DFT results

chalcopyrite magnesium silicon nitride / PET-OMAD-S (machine-learned potential) / cell volume per atom 11 Å^3/atom
RuRhPtAl in F-43m / GGA-PBEsol / cell volume per atom 14 Å^3/atom